Within r2SCAN, YTiPd6 [Pmm2, orthorhombic] (with the lattice vectors of YTiAu6) is found to have an electronic DOS in a window of about ±0.2 eV centered on the Fermi energy of 0.522 states/eV per atom.
Within r2SCAN+rVV10, SnTi2S2Se4 [P3m1, trigonal] is found to have an electronic DOS in a window of about ±0.2 eV centered on the Fermi energy of 0.105 states/eV per atom.